HISS predicts that an O vacancy near the interface of monoclinic ZrO2(001) on amorphous SiO2 (6.2 Å into the amorphous SiO2 from interface 2, at a site bonded to 2 Si) (remark: one site in one model; includes a wider rearrangement of the stack; not converged with the cell's size; the same calculation in HSE06 missed its lab check) has a transition level above valence band of monoclinic ZrO2 (+2/0) of 3.40 eV.